DFT results

r2SCAN+rVV10 predicts that Ba$_{4}$BiTe$_{3}$ in Pm-3m has a magnetisation of 0.032 T and a spin polarisation at Fermi level of -67 %. r2SCAN meta-GGA predicts that TiV4Cr in P21/m has a magnetisation of 0.014 T and a spin polarisation at Fermi level of 8 %. r2SCAN+U predicts that Ac$_{2}$FeMgO$_{6}$ in C2/m has a magnetisation of 0.37 T. r2SCAN+U predicts that Na3Co2SbO6 in C2/m has a magnetisation of 0.53 T. r2SCAN meta-GGA gives F$_{8}$GdNaPd$_{2}$ in I422 a magnetisation of 0.50 T. r2SCAN+rVV10 predicts that Bi$_{4}$Zr$_{5}$ in I4/m has a magnetisation of 0.13 T and a spin polarisation at Fermi level of -23 %. r2SCAN meta-GGA gives AuBa$_{4}$Ga in C2/c a magnetisation of 0.005 T and a spin polarisation at Fermi level of -1 %. r2SCAN meta-GGA gives Fe$_{9}$YZr$_{2}$ in R-3m a magnetisation of 1.20 T and a spin polarisation at Fermi level of -34 %. r2SCAN meta-GGA gives FeNi$_{14}$Sb in P4/mmm a magnetisation of 0.77 T and a spin polarisation at Fermi level of -73 %. r2SCAN meta-GGA predicts that NiPd6Au in P4/mmm has a magnetisation of 0.28 T and a spin polarisation at Fermi level of -59 %. r2SCAN meta-GGA predicts that CrNa$_{2}$S$_{4}$U in P2/m has a magnetisation of 0.41 T. r2SCAN meta-GGA gives AlCoFe$_{2}$ in Immm a magnetisation of 1.58 T and a spin polarisation at Fermi level of -40 %.